Simulation summary

- α-BIBO, neutral fluorine at an interstitial site, periodic cell with 30 atoms: LDA (remark: doubtful) net spin magnetic moment per cell 0.000 Bohr magnetons, highest spin moment of any atom 0.000 Bohr magnetons
- monoclinic ZnAl₆SiN₈ (Pm), neutral zinc-on-nitrogen antisite (site 5 of 6), periodic cell with 32 atoms: r2SCAN net spin magnetic moment per cell 1 Bohr magnetons, highest spin moment of any atom 0.070 Bohr magnetons
- orthorhombic ordered Ge₀.₂₅Si₀.₇₅O₂ (Cmmm), neutral missing silicon atom (site 2 of 2), periodic cell with 24 atoms: PBEsol (remark: doubtful: the moment doesn't fit the electron count, so bands are partly filled on this k-mesh) net spin magnetic moment per cell 2.975 Bohr magnetons, highest spin moment of any atom 0.475 Bohr magnetons
- alpha-gallium mononitride, neutral missing nitrogen atom, periodic cell with 36 atoms: r2SCAN (remark: doubtful: the moment doesn't fit the electron count, so bands are partly filled on this k-mesh) net spin magnetic moment per cell 0.556 Bohr magnetons, highest spin moment of any atom 0.053 Bohr magnetons
- rhombohedral GaAlO₃ (R3), nitrogen incorporated on the oxygen sublattice (site 2 of 2), sublattice concentration 1/24: PBE net spin magnetic moment per cell 1 Bohr magnetons, highest spin moment of any atom 0.635 Bohr magnetons
- tetragonal KMn₂As₂ (I4/mmm), aluminum incorporated on the manganese sublattice, sublattice concentration 1/10: PBE net spin magnetic moment per cell 3.481 Bohr magnetons, highest spin moment of any atom 3.126 Bohr magnetons
- CsCl-type CsBr (Pm-3m), neutral Li interstitial, 32-atom cell: PBE net spin magnetic moment per cell 0.935 Bohr magnetons, highest spin moment of any atom 0.254 Bohr magnetons
- cubic ordered Ge₂.₅Si₀.₅N₄ (F4̄3m), carbon incorporated on the nitrogen sublattice (next to 4 Ge), 3.12% C-doped: PBEsol net spin magnetic moment per cell 1 Bohr magnetons, highest spin moment of any atom 0.133 Bohr magnetons
- tetragonal ZrO₂ (zirconium(IV) oxide) (P4₂/nmc), nitrogen incorporated on the oxygen sublattice, sublattice concentration 1/16: HSE06@PBE net spin magnetic moment per cell 1 Bohr magnetons, highest spin moment of any atom 0.259 Bohr magnetons
- Ag2CdO4 (I41/amd), neutral Ag vacancy, 28-atom cell: SCAN (remark: doubtful) net spin magnetic moment per cell 3 Bohr magnetons
- orthorhombic ordered Sn₀.₅Si₀.₅O₂ (C222₁), neutral missing silicon atom, periodic cell with 24 atoms: r2SCAN net spin magnetic moment per cell 4 Bohr magnetons
- tetragonal ordered Hf₀.₅Zr₀.₅O₂ (I4̄m2), scandium incorporated on the hafnium sublattice, sublattice concentration 1/5: PBE (remark: doubtful) net spin magnetic moment per cell 0.000 Bohr magnetons, highest spin moment of any atom 0.000 Bohr magnetons
- monoclinic AlB₅N₆ (Cm), selenium incorporated on the nitrogen sublattice (site 2 of 6), sublattice concentration 1/18: rVV10 net spin magnetic moment per cell 1 Bohr magnetons, highest spin moment of any atom 0.151 Bohr magnetons
- Ta2O5 (Pbam), Mo substituting for Ta, 1 in 8: PBE net spin magnetic moment per cell 1 Bohr magnetons, highest spin moment of any atom 0.758 Bohr magnetons
- CaCrF4 (I4/mcm), neutral Cr vacancy, 24-atom cell: PBEsol net spin magnetic moment per cell 10 Bohr magnetons, highest spin moment of any atom 3.416 Bohr magnetons
- BeBr2 (Ibam), neutral F interstitial, 30-atom cell: r2SCAN+D3(BJ) net spin magnetic moment per cell 1 Bohr magnetons, highest spin moment of any atom 0.139 Bohr magnetons
- GeSi5N8 (Pm), C substituting for N (site 3 of 8), 1 in 16: PBE+D3(BJ) (remark: doubtful) net spin magnetic moment per cell 1 Bohr magnetons
- orthorhombic HfTiZr₂O₈ (Fmm2), hydrogen incorporated on the oxygen sublattice (4-fold site), sublattice concentration 1/16: r2SCAN net spin magnetic moment per cell 1 Bohr magnetons
- tetragonal MgC₂ (magnesium dicarbide) (I4/mmm), phosphorus incorporated on the carbon sublattice, sublattice concentration 1/16: mBJ (remark: doubtful) net spin magnetic moment per cell 0.250 Bohr magnetons, highest spin moment of any atom 0.031 Bohr magnetons
- PtSSe (P3m1), neutral F interstitial, 24-atom cell: PBE (remark: doubtful) net spin magnetic moment per cell 0.000 Bohr magnetons, highest spin moment of any atom 0.000 Bohr magnetons
- orthorhombic Ga₃Al₂P₂As₃ (Imm2), iron incorporated on the gallium sublattice (site 2 of 2), 16.7% Fe-doped: rSCAN (remark: doubtful: the moment doesn't fit the electron count, so bands are partly filled on this k-mesh) net spin magnetic moment per cell 4.779 Bohr magnetons, highest spin moment of any atom 3.404 Bohr magnetons
- trigonal TiSn₂S₅Se (P3m1), phosphorus incorporated on the sulfur sublattice (site 2 of 5), sublattice concentration 1/20: PBE+D3(BJ) (remark: doubtful: the moment doesn't fit the electron count, so bands are partly filled on this k-mesh) net spin magnetic moment per cell 0.575 Bohr magnetons, highest spin moment of any atom 0.146 Bohr magnetons
- monoclinic SnGeSi₁₀ (Cm), neutral missing silicon atom (site 2 of 6), periodic cell with 36 atoms: r2SCAN (remark: doubtful) net spin magnetic moment per cell 0.248 Bohr magnetons, highest spin moment of any atom 0.050 Bohr magnetons
- LiVF3 (R3c), Ti substituting for V, 12.5% Ti: PBEsol+U net spin magnetic moment per cell 23 Bohr magnetons, highest spin moment of any atom 2.751 Bohr magnetons